DFT results

CaZnCdTeO₆ in R3 by GGA-PBEsol → bulk elastic modulus 135 GPa
Mg₂ZrO₄ in C2/m by MACE-MPA-0 (machine-learned potential) → bulk elastic modulus 131 GPa
W₅GeSi₉ in I4mm by GGA-PBEsol → bulk elastic modulus 228 GPa
InGaAl₆P₄As₄ in Imm2 by PET-OMat-S+D3(BJ) (machine-learned potential) → bulk elastic modulus 76 GPa
YZrBi in I4/mmm by SevenNet-0 (machine-learned potential) → bulk elastic modulus 59 GPa
Ti₈C₄NO₃ in R3̄m by SevenNet-l3i5 (machine-learned potential) → bulk elastic modulus 214 GPa
Ca₈PN₄ in F4̄3m by GGA-PBEsol → bulk elastic modulus 52 GPa
WC-type MoC by HSE → bulk elastic modulus 393 GPa